compound  space group  system  method  remark  result
SiI$_2$CH$_3$ on Si-terminated Mo$_5$Si$_3$(110)  -  -  optB88-vdW//rev-vdW-DF2  the same calculation in rev-vdW-DF2 missed its lab check; some starts fell apart, so it may be short-lived  ΔE$_{form}$ (ref. CH$_4$(g), SiH$_4$(g), HI(g), H$_2$(g)) -2.61 eV
amorphous InGaO_x (In/Ga = 3/1)  -  O atom (bonded to 3 In; 3.05 Å from the defect) at interstitial H (charge +1; as a hydroxyl; nearest metals Ga at 2.4 Å, In at 2.6 Å, In at 2.7 Å, In at 3.4 Å and In at 3.6 Å)  HSE06 on r2SCAN geometries  such values missed their lab check; a learned potential made the glass  ¹⁷O C_Q 4.71 MHz
aniline adsorbed on fluorinated bixbyite In2O3(111), with 10.1 F per nm²  -  coverage 0.56 per nm², intact  r2SCAN+rVV10  one of several forms of this termination; a bond of the surface opens  deformation energy of the surface 0.53 eV; adsorbate distortion energy 0.10 eV; adsorbate-slab interaction energy, excluding deformation energies -2.39 eV; E$_c$^nl contribution to E$_{ads}$ -0.43 eV
amorphous In-Zn oxide (In:Zn = 1:5)  -  O atom (neighbours Zn at 1.89 Å (which has 4 O), Zn at 1.92 Å (4 O), Zn at 1.95 Å (4 O), Zn at 2.39 Å (5 O)), defect-free, quenched sample 2, 1 eV broadening, energy scale calibrated to ZnO's measured peak  r2SCAN with half a core hole  such values missed their lab check; a learned potential made the glass  leading-edge position of the O K-edge XAS at σ$_{abs}$ = 0.25 Mb 531.57 eV; E$_{centroid}$ (O K-edge XAS, 528–548 eV) 538.65 eV; position of the 1st of 2 absorption peaks at the O K edge 534.0 eV; absorption peak position E$_{peak}$ at the O K edge (peak 2 of 2) 537.4 eV
lone Ag ad-atom on Mo(100)  -  -  r2SCAN+rVV10  this method missed its lab check on barriers; the slab's magnetism may be an artefact  lowest hopping diffusion barrier 0.450 eV; E$_a$ for hopping along the second-fastest diffusion direction 0.485 eV
RuAl(110) with a terrace F coverage of 1.0 nm⁻²  -  etch step *RuF3 + *F → RuF4(g) (the Ru is an adatom, and takes F from the terrace), 1.00 nm² cell  r2SCAN+rVV10  not checked against measurements; a higher saddle may lie on the way; its electronic state is in doubt; r2SCAN+rVV10's magnetism here may be an artefact  reverse barrier height referenced to the adsorbed products 0.16 eV
Sr/Ti co-doped zinc-blende AlN (12.5% Sr and 12.5% Ti, as fractions of cation sites)  -  stress-free, one quasi-random Al36Sr6Ti6N48 cell  r2SCAN  the same calculation in HSE06 missed its lab check  calculated band-gap energy (counting any defect levels) 1.6 eV
Zr on Ni's site in amorphous Ni60Nb40  -  mean over sites  r2SCAN  a learned potential made the glass  electrons lost by Zr according to Bader charge analysis 1.15 e; QTAIM atomic volume of Zr 14.1 Å3; m_Zr 0 μB; minimum interatomic distance to Zr 2.48 Å
amorphous InGaO_x (In/Ga = 1/5)  -  O atom (bonded to 2 In and 2 Ga; 2.80 Å from the defect) at interstitial H (charge +1; as a hydroxyl; nearest metals Ga at 2.5 Å, In at 2.6 Å, Ga at 2.6 Å, Ga at 2.7 Å and In at 2.8 Å)  r2SCAN  not checked against measurements; a learned potential made the glass; without the cell's charged background, about 0.2 eV higher per unit of positive charge; with the core hole its sign may differ  initial-state O 1s core-level binding energy shift relative to the O average in the defect-free film 1.08 eV; O 1s binding energy shift in the initial-state approximation, relative to the same atom without the defect 0.20 eV
potassium- and Ta-codoped perovskite CaTiO$_3$ (1 K for Ca, 1 Ta for Ti, 8 f.u.)  -  one quasi-random cell, stress-free, space group P1, pseudocubic axes a ≤ b ≤ c  PBEsol on r2SCAN+rVV10 geometries  not checked against measurements  mean Born effective charge Z*$_{aa}$ of O -3.12 e; average Born effective charge of O along the b axis -3.05 e; Born effective charge along c averaged over all O ions -3.08 e
gaseous GaCl2(NSi2H6)  -  name: dichloro(disilylamido)gallium  binary-encounter-Bethe (BEB) theory on Hartree-Fock orbitals with an ωB97M-V threshold  this method missed its lab check  maximum of the total ionization cross section σ$_{ion}$(E) for electron collisions 17.8 Å²
β-Si3N4(0001) with 6.0 OH and 6.0 NH per nm²  -  etch step (*N)2(*NH)SiF + HF(g) → (*N)(*NH)SiF2 + *NH (HF breaking the Si-N back bond (to *N), with a neighbouring group of the surface as the proton's relay), 1.50 nm² cell  HSE06-D3(BJ)//r2SCAN+rVV10  one edge is a state of the slab's back; the surface is metastable, as it has a lower form  calculated initial thin-slab band gap including surface states 5.01 eV; vacuum-aligned HOMO level of the starting slab -7.21 eV; vacuum-aligned LUMO level of the starting slab -2.20 eV; calculated electronic gap of the thin slab model with surface-bound products, counting surface states 5.01 eV
a-InGaZnO$_4$ cooled at a rate of 3 × 10¹² K/s  -  O atom (bonded to 2 In and 2 Ga; 3.24 Å from the defect) at an O vacancy (charge 0; the missing O was bonded to 1 In, 1 Ga and 1 Zn; nearest metals Ga at 1.6 Å, Zn at 1.6 Å, In at 1.9 Å, Ga at 3.5 Å and Ga at 3.6 Å)  r2SCAN  such values missed their lab check; a learned potential made the glass  ¹⁷O C_Q -2.04 MHz; η$_Q$ 0.71
amorphous In-Zn oxide (In:Zn = 1:3)  -  Zn atom (bonded to 5 O at 2.02 to 2.10 Å), defect-free, quenched sample 7  LAK on r2SCAN geometries  such values missed their lab check; a learned potential made the glass  ⁶⁷Zn NQCC (C_Q) 17.6 MHz
isolated slab with 6 metal-atom layers built from bulk P21/c Hf$_{0.5}$Zr$_{0.5}$O$_2$ in the (111) orientation  -  Hf and Zr in alternate planes, bare, doped with 1 Sr for Hf and 1 O vacancy per 49 Å² cell, dopants in the second cation layer  r2SCAN on r2SCAN+rVV10 geometries  not checked against measurements  solution energy with chemical potentials set by B1 SrO and m-HfO$_2$ 0.128 eV per Sr; dopant-induced shift in the vacuum-level step ΔE$_{vac}$ (dopant side minus far side) -0.33 eV
reaction MoCl$_5$* → MoCl$_4$* + Cl* on Si-terminated Mo$_3$Si(110) precovered with 3.0 N(CH$_3$)$_2$ per nm²  -  1.35 nm² cell  harmonic transition-state theory on r2SCAN+rVV10//rev-vdW-DF2  the same calculation in rev-vdW-DF2 missed its lab check on clean surfaces' barriers; the layer rearranges into a higher form than its reference, and a lower one may exist; may be too fast, as any rise to the separated fragments isn't counted  log10(k$_f$/s⁻¹) at 200 °C 10.1; log10(k$_f$/s⁻¹) at 300 °C 10.6; log10(k$_f$/s⁻¹) at 400 °C 10.9; decadic logarithm of the reactive sticking coefficient at 300 °C in the absence of blocking by the layer 0.0
amorphous InGaZnO_x (In/Ga/Zn molar ratio 2/1/1)  -  O atom (neighbours Ga at 1.84 Å (which has 5 O), In at 2.11 Å (6 O), In at 2.30 Å (6 O), In at 2.39 Å (5 O); 2.74 Å from the defect) at interstitial H (charge -1; as H on metal; nearest metals In at 1.8 Å, Ga at 1.9 Å, Ga at 2.7 Å, Ga at 3.2 Å and In at 3.2 Å)  LAK on r2SCAN geometries  such values missed their lab check; a learned potential made the glass; the structure isn't a minimum in HSE06; usually not the lowest form at this charge; includes a lasting rearrangement of the glass  ¹⁷O C_Q -3.91 MHz; η$_Q$ 0.47
MgZn3Se4  P-43m  Si on Mg's site, an ordered alloy  DD-RSH-CAM  -  transition level ε(+2/0) measured from the VBM 2.37 eV; transition level ε(+2/0) measured down from the CBM 1.00 eV
α-Al2O3  R-3c  Bi on Al's site, net spin 1 μB at charge -1 and 0 μB at charge -2  HISS  such barriers missed their lab check, and real ones can be far lower  electron capture barrier E$_b$ (classical, CCD, initial charge state q = -1) 0.00 eV; electron capture barrier from Marcus theory (initial charge state -1) 0.00 eV
amorphous Ta$_{39}$Al$_{14}$N$_{47}$ with one Ta atom replaced by Y  -  mean over sites  r2SCAN  a learned potential made the glass  electrons lost by Y according to Bader charge analysis 1.73 e; QTAIM atomic volume of Y 13.1 Å3; m_Y 0 μB; minimum interatomic distance to Y 2.26 Å
gaseous WOF4(OMe2)  -  name: (dimethyl ether)tetrafluorooxotungsten  binary-encounter-Bethe (BEB) theory on G0W0 levels//ωB97X-D3(BJ)  not checked against measurements  electron-impact ionisation rate coefficient for Maxwellian electrons at kT = 2 eV 8.6e-17 m³/s; electron-impact ionisation rate coefficient for Maxwellian electrons at kT = 3 eV 1.2e-15 m³/s; electron-impact ionisation rate coefficient for Maxwellian electrons at kT = 5 eV 1.2e-14 m³/s; electron-impact ionisation rate coefficient for Maxwellian electrons at kT = 10 eV 8.4e-14 m³/s
the reaction SiH3CH3* → CH3* + SiH3* on Si-terminated tetragonal MoSi2(112) precovered with 8.1 Cl per nm²  -  1.24 nm² cell  harmonic transition-state theory on rev-vdW-DF2  this method missed its lab check on clean surfaces' barriers; the surface itself rearranges; the layer rearranges into a higher form than its reference, and a lower one may exist; the layer has a lower arrangement that the search missed; may include a further rebuilding of the surface  common logarithm of the rate constant of the back reaction in s⁻¹ per site, at 300 °C and unit coverages -1.5
HfZrO$_4$ (hafnium zirconium oxide)  Pc  F$_{\mathrm{O}}$-Sc$_{\mathrm{Hf}}$ associate, polar orthorhombic phase, Hf and Zr in alternate (001) planes, charge -1, spin 1/2, on the O site with 2 Hf and 1 Zr at a mean 2.11 Å, about C1 symmetry, nucleus: Zr with 6 O at 2.08 to 2.27 Å and 1 F at 2.34 Å, with the most spin  r2SCAN on HSE06 geometries  hardly checked against measurements for such a metal; much of the isotropic part may be the PAW potential's error; the isotropic part is numerically unsure by about 3 MHz; the orbital term is left out, and may be large; the isotropic part lacks core polarization; in a test radical the isotropic part was over 25% off the all-electron value  ⁹¹Zr Fermi contact term A$_{iso}$ 48.9 MHz
h-BN  P6$_3$/mmc  C$_{\mathrm{N}}$-C$_{\mathrm{N}}$ associate, at the measured lattice, charge -1, spin 1/2, about C2v symmetry, nucleus: B with 2 N at 1.45 to 1.46 Å and 1 C at 1.48 Å, 1.48 Å from the atom with the most spin, mean of 2 alike  r2SCAN on HSE06 geometries  -  ¹¹B nuclear quadrupole coupling eQV_zz/h 4.07 MHz; site spin magnetisation (Voronoi-cell integration) 0.033 electrons
interstitial H atom beneath the Rh(100) surface  -  the most weakly bound atom of an adsorbed layer of 15.5 H atoms/nm² (9 per cell), with the others left on the surface, most stable site up to 2.15 Å deep  rev-vdW-DF2  -  lowest of three vibrational eigenfrequencies with only the H atom free to move 589 cm-1; median of the three hydrogen vibration frequencies in the rigid-lattice approximation 608 cm-1; highest of the three vibrational frequencies of H (host atoms fixed) 642 cm-1
Ti$_2$AlN (titanium aluminum nitride)  P6$_3$/mmc  vacancy-mediated osmium diffusion, on Al's site, paired with a vacancy of Al  RPBE on r2SCAN geometries  not checked against measurements; activation energies built on it missed their lab check  migration barrier within the (001) plane 0.96 eV; highest saddle-point energy for solute jumps, relative to the most stable solute–vacancy pair 0.96 eV
RhAl  Pm-3m  S trapped at a vacancy of Rh, S next to 8 Al and 5 Rh, including the vacancy's formation, S taken from H2S with release of H2, removed Rh referred to the pure element  r2SCAN  not checked against measurements  solution energy E$_{sol}$ excluding zero-point energy 4.28 eV; heat of solution with zero-point correction 4.18 eV
aqueous cleavage of the Si-Ge bond of SiH-Ge at a corner of a ten-atom cage cut from silicon and capped with H, as on a (111) face, with Si elsewhere (a cluster model of SiGe) by HF  -  3 further explicit waters, etchant at 1 mol/L, associative path  B3LYP-D4/C-PCM  this method missed its lab check; rough, as its top isn't a saddle; ωB97M-V's barriers for Ge and SiGe are far above those from measured etch rates  Gibbs energy change at 25 °C on going from the structure at the foot of the ωB97M-V barrier to the one at its top 133.4 kJ/mol
Zn at the Σ3 (112)[1-10] symmetric tilt grain boundary in fcc Ir  -  substituting for Ir, 2.76 solute atoms per nm²  PBEsol + SOC + Landauer transport  the same calculation in r2SCAN missed its lab check on pure metals' clean boundaries; may not be converged  excess specific resistance relative to the clean boundary 0.21 fΩ m²; area-specific resistance 0.811 fΩ m²; mean electron reflection probability 60.7 %; Landauer conductance per unit area 0.7476 ×10¹⁵ S/m²
short-circuited Mo(110)/Hf$_{0.5}$Zr$_{0.5}$O$_2$(001)/Mo(110) capacitor with a polar Pca2_1 film  -  8 cation planes thick, ordered alloy, at +2% biaxial strain, bcc Mo strained to fit the film, abrupt single-domain model, polarization counted from cubic fluorite  RPBE on r2SCAN+rVV10 geometries  the same calculation in HSE06 missed its lab check  n-type SBH (polarization into the interface) 1.43 eV
single Ge adatom on the uncovered wurtzite ZnO(10$\bar{1}$0) surface  -  -  transition-state theory on PBEsol with r2SCAN+rVV10's prefactor  the same calculation in r2SCAN+rVV10 missed its lab check on barriers; the adatom is metastable, as it's lower once it enters or rearranges the surface; the prefactor is assumed, and may be tenfold off  adatom hop rate per path along the easy diffusion direction at 25 °C 8.6e+09 s⁻¹; adatom hop rate per path along the easy diffusion direction at 100 °C 2.5e+10 s⁻¹; adatom hop rate per path along the easy diffusion direction at 250 °C 8.8e+10 s⁻¹
bare WC(0001), ending in W  -  ordered monolayer of the amine C4H11N (R-NH2 → RNH2*, R = butyl)  r2SCAN+rVV10 on rev-vdW-DF2 geometries  this kind of calculation missed its lab check  energetically most favorable coverage on a per-molecule basis (out of 3.9, 4.55 and 5.47) 3.90 molecules/nm²